DFT results

Q: What does DFT (r2SCAN) give for an O atom (bonded to 3 In and 1 Zn at 1.98 to 2.24 Å) in amorphous In-Ga-Zn-O (In:Ga:Zn = 2:3:1) (defect-free quenched configuration #3) (remark: such values missed their lab check; a learned potential made the glass)?
A: The ¹⁷O NMR quadrupolar coupling parameter C_Q is 2.28 MHz and the asymmetry parameter η of the electric field gradient tensor is 0.83.

Q: What does rev-vdW-DF2 with HSE06 band edges give for interstitial Li in zinc-blende GaSb [F-43m] (with the pure elements as reservoirs) (remark: an unsure finite-size correction; a lower state may be missing; not checked against measurements)?
A: The ΔH_f (E_F = E_VBM + E_g/2) is -0.34 eV and the preferred defect charge q with the electron chemical potential at mid-gap is 1 e.

Task: estimate the rev-vdW-DF2 result for the elementary step AlHCl2* → AlHCl* + Cl* at the Al/Ru-terminated (110) surface of RuAl (remark: this method missed its lab check).
Answer: E_a from the adsorbed reactant 0.14 eV and saddle-point energy with respect to the gaseous reactant -2.78 eV

Task: estimate the PBE0-D3(BJ) on r²SCAN+rVV10 geometries result for the reaction La-O + CH3OH → La-OCH3 + H-O of one molecule with one La-O bond in amorphous La2O3 (mean over 2 typical bonds) (remark: the same calculation in r2SCAN+rVV10 missed its lab check on reaction energies; a learned potential made the glass; the search is unsure in glasses with a metal; many such bonds gave no path; at some sites the attacked bond doesn't fully break; at some sites the search may have missed a lower form).
Answer: product-state energy with the free molecule plus empty glass as the zero of energy (negative = more stable) 0.47 eV

Q: What does r²SCAN+rVV10 give for Re_5 cluster on monolayer WS2 (minimum-energy surface-parallel geometry)?
A: The shortest Re-Re internuclear distance in the cluster is 2.23 angstrom, the minimum distance to surface S atoms is 2.29 angstrom, the cluster net charge from Bader analysis is 1.03 e, the net spin magnetisation of the cluster by Hirshfeld partitioning is 1.1 Bohr magnetons and the adhesion energy from a single-point free-cluster reference at the supported geometry (positive if bound) is 4.46 eV.

Task: estimate the DD-PBE0 on HSE06 geometries result for the Tc_C defect in cubic diamond (carbon) (charge +1, spin 1, about Td symmetry, nucleus: C with 4 C at 1.52 to 1.55 Å, 3.93 Å from the atom with the most spin, mean of 12 alike).
Answer: carbon-13 contact hyperfine coupling 1.20 MHz, anisotropic ¹³C HFC A_aniso (A∥ = A_iso + 2A_aniso) 0.47 MHz and spin density integrated over the atom's Voronoi cell 0.003 electrons

Task: estimate the hybrid DFT (HSE06) result for a Si dangling bond (backed by two O and one Si) near the interface of SiO2 on Si0.75Ge0.25(110) strained to Si (1.4 Å into the amorphous SiO2 from interface 1, total charge 0, reaction: Si-H + NH3 → Si-NH2 + H2) (remark: one path at one site in one model; an end point may not be fully relaxed; the path dips below its start; not checked against measurements).
Answer: energy change of the reaction (products minus reactants) -0.01 eV

Q: What does optB88-vdW//rev-vdW-DF2 give for the surface reaction cyclo[CH(SiCl3)CHCHCHCH](ads) → Cp(ads) + SiCl3(ads) on Si-terminated HfSi(210) (b < c < a setting) (remark: the same calculation in rev-vdW-DF2 missed its lab check)?
A: The E_a from the adsorbed reactant is 0.47 eV and the saddle-point energy with respect to the gaseous reactant is -0.79 eV.

Q: What does ωB97M-V/SMD//B3LYP-D4 give for the second transition state in the aqueous oxidation of the Si-Si bond of Si(OH)-Si at a corner of a ten-atom cage cut from silicon and capped with H, as on a (111) face (a cluster model of silicon) by H2SO5 (3 further explicit waters, etchant at 1 mol/L, its parts already together, multistep oxidation; at this point: Si-O forms, Si-Si breaks, O-O breaks and 2 H transfers)?
A: The Si-Si Wiberg bond order (bond to the leaving group) is 0.80, the central Si atomic charge (IAO) is 0.71 e and the IAO charge q(Si) of the leaving atom is 0.20 e.

Task: estimate the HSE06-D3(BJ)//r²SCAN+rVV10 result for the etch step (*Ge)(*Si)(*SiH)Ge(OH) + H2O(g) → (*Ge)(*Si)Ge(OH)2 + *SiH2 (H2O breaking the Ge-Si dimer bond) on H-terminated Si0.5Ge0.5(100)-(2×1) with one H per dimer atom (reactive Ge (initial bond lengths to O, Si, Si, Ge of 1.81, 2.40, 2.48, 2.45 Å), scission of the 2.48 Å bond, 1.22 nm² supercell) (remark: r2SCAN+rVV10 missed its lab check on barriers; one random arrangement of the alloy).
Answer: activation barrier relative to the adsorbed reactants 1.43 eV, transition-state energy relative to the separated reactants 0.97 eV and backward barrier 1.23 eV

Q: What does ωB97M-V/C-PCM//B3LYP-D4 give for the aqueous cleavage of the Si-H bond of SiH-H on an edge of a ten-atom cage cut from silicon and capped with H, as on a (100) face (a cluster model of silicon) by water (helped by H3PO4) (3 further explicit waters, etchant at 1 mol/L, direct path with no adduct) (remark: this method missed its lab check)?
A: The ΔG of the reactant complex vs. separated reactants (25 °C) is 37.4 kJ mol⁻¹, the ΔG_TS relative to the free reactants at 25 °C (Si–O formed, Si–H broken, 4 H transferred) is 154.6 kJ mol⁻¹ and the ΔG(separated reactants → product complex) at 25 °C is -13.0 kJ mol⁻¹.

Task: estimate the TASK result for F on N's site with added H near the interface of Si3N4 on the polar faces of GaN (6.1 Å from the Si3N4/Ga-face GaN(0001) interface (interface 1), on the GaN side) (remark: one site in one model; shallow levels aren't counted).
Answer: equilibrium charge state with E_F = E_VBM of GaN 3 e and thermodynamically stable charge state at E_F = E_CBM in GaN 1 e

Q: What does PBE0-D3(BJ)/SMD//B3LYP-D4 with no outer waters give for the aqueous conversion of [Sb(C2H4NO2)2(OH)(H2O)] (distorted pentagonal pyramidal, singlet, ligand bound by 2 amine N and 2 carboxyl O) to [Sb(C2H4NO2)2(OH)] (square pyramidal, singlet, ligand bound by 2 amine N and 2 carboxyl O) (balanced by liquid water; ligand, in any protonation state: glycinate) (remark: not checked against measurements)?
A: The standard Gibbs energy change at 25 °C is -7.9 kJ mol⁻¹.

Task: estimate the hybrid DFT (HSE06) result for Cu_Ga with added H near the a-SiO2/a-InGaZnO4 interface (z = 2.8 Å into amorphous InGaZnO4, with z = 0 at interface 1) (remark: one site in one model; includes a wider rearrangement of the stack; not checked against measurements).
Answer: energy change on passivation, atoms exchanged with H2 molecules, Fermi level at midgap of amorphous InGaZnO4 (negative if exothermic) -2.13 eV

Q: What does DFT (r2SCAN) give for an O vacancy near the interface of HfO2/SiO2 on Si(001) (model 2) (0.5 Å into the Si from interface 1, the upper (001) face of Si against SiO2, total charge 0, reaction: Si-Si + H2O → Si-OH + H-Si) (remark: one path at one site in one model; only H's modes are counted, with one too many at the saddle; not checked against measurements)?
A: The ZPE correction to the forward barrier (H) is -0.081 eV, the change in forward barrier height due to zero-point energy, deuterated is -0.057 eV, the ZPE correction to the reverse activation energy (H) is 0.023 eV, the ΔZPE of the reverse barrier with deuterium is 0.017 eV, the zero-point energy correction to the reaction energy, with hydrogen is -0.104 eV and the zero-point energy contribution to ΔE of reaction, with deuterium is -0.074 eV.

Task: estimate the B3LYP-D4/C-PCM result for the second transition state in the aqueous acid hydrolysis of the Ge-O bond of Ge(OGeH3)2(OH)-OGeH3 (a cluster model of GeO2) by H3O⁺ (3 further explicit waters, etchant at 1 mol/L, associative path; at this point: H transfer).
Answer: interatomic distance r(Ge-O) for the bond to the departing group 1.773 angstrom and imaginary frequency magnitude 544 cm^-1